First-principles data

lead cadmium zinc selenide (PbCd₂ZnSe₄) (Pm), +1.2% biaxial strain in the (001) plane by HSE06 (remark: without LO-TO splitting) → highest zone-center phonon 208 cm⁻¹
Pb2MnI6 (P-31m) by r2SCAN+rVV10 (remark: doubtful; without LO-TO splitting) → highest zone-center phonon 139 cm⁻¹
aluminum indium gallium arsenide (Al₂InGa₂As₅) (Cm), +2.4% biaxial strain in the (010) plane by r2SCAN (remark: without LO-TO splitting) → highest zone-center phonon 346 cm⁻¹
iron gallium silicide (FeGa₂Si) (P6₃/mmc), -3.6% biaxial strain in the (0001) plane by PBEsol (remark: without LO-TO splitting) → highest zone-center phonon 454 cm⁻¹
Ba5Se4Te (I4/m) by r2SCAN (remark: without LO-TO splitting) → highest zone-center phonon 133 cm⁻¹
Sc-Hf-Cu compound Sc₂HfCu (P4/mmm), -1% uniaxial strain along [001] by PBEsol (remark: without LO-TO splitting) → highest zone-center phonon 200 cm⁻¹
VTi₃C₂N₂ (P4/mmm) by PBEsol (remark: without LO-TO splitting) → highest zone-center phonon 655 cm⁻¹
Hf₂TiRu₃Fe₃Sn₃ (Imm2), on the lattice of Hf2TiRu3Fe3Ge3 by PBEsol (remark: without LO-TO splitting) → highest zone-center phonon 306 cm⁻¹
Ba-Cd-In compound Ba₂Cd₂In (Immm) by PBEsol (remark: without LO-TO splitting) → highest zone-center phonon 128 cm⁻¹
La₂Mn₂O₃Te₂ (I4/mmm), -1.6% biaxial strain in the (100) plane by MACE-MPA-0 (machine-learned potential) (remark: without LO-TO splitting) → highest zone-center phonon 491 cm⁻¹
Ni-Al compound Ni₂Al (Cmc2₁), at 10 GPa by r2SCAN (remark: without LO-TO splitting) → highest zone-center phonon 404 cm⁻¹
Ba₂HfOS₃ (Immm) by HSE06 (remark: without LO-TO splitting) → highest zone-center phonon 361 cm⁻¹
NS (P2₁/c) by PBEsol+D4 (remark: without LO-TO splitting) → highest zone-center phonon 939 cm⁻¹
V-Au compound VAu₄ (I4/mmm), -3% biaxial strain in the (001) plane by r2SCAN (remark: without LO-TO splitting) → highest zone-center phonon 248 cm⁻¹
BSi₂As (I-42d), +1.5% biaxial strain in the (001) plane by HSE06 (remark: without LO-TO splitting) → highest zone-center phonon 750 cm⁻¹
tungsten zirconium molybdenum sulfide (WZrMo₂S₈) (P-6m2) by GFN1-xTB (tight binding) (remark: doubtful: it relaxed to a cell whose proportions differ from the given one's by over 8%; without LO-TO splitting) → highest zone-center phonon 416 cm⁻¹